First-principles data

| Formula | Case | Method | Remark | Intrinsic-atomic-orbital (IAO) charge of O (ground state) [e] |
|---|---|---|---|---|
| HfO2/SiO2 on Si0.75Ge0.25(001) strained to Si | O atom (bonded to 1 Si at 1.62 Å and 1 Al at 1.69 Å with an angle of 133°; bonded to the added Al; 0.1 Å into the amorphous SiO2 from the Si0.75Ge0.25/SiO2 interface at the channel's lower face) at a Si dangling bond (backed by two Ge and one O) with Al in place of the Si (charge 0; 0.7 Å into the Si0.75Ge0.25 from the Si0.75Ge0.25/SiO2 interface at the channel's lower face) in a stack | HSE06 | one small model of the interface; the alloy is an ordered stand-in | -0.92 |
| bilayer of a-Al2O3 on top of a-InGaZn4O7 | O atom (bonded to 1 Al at 1.72 Å and 2 Zn at 1.89 to 1.90 Å; bonded to the added Zn; 0.3 Å into the amorphous InGaZn4O7 from the interface) at Zn on Al's site (charge -1; 0.2 Å into the amorphous InGaZn4O7 from the interface) in a stack | HSE06 | one small model of the interface | -1.20 |